[r²SCAN+rVV10] TiCl₄ on an otherwise clean Re(0001) surface, coverage 0.95 per nm², intact: shortest interfacial Ti-Re bond, adsorbate Ti to substrate Re = 2.56 Å, shortest interfacial Cl-Re bond, adsorbate Cl to substrate Re = 2.54 Å, largest change in titanium-chlorine bond length on adsorption = 0.282 Å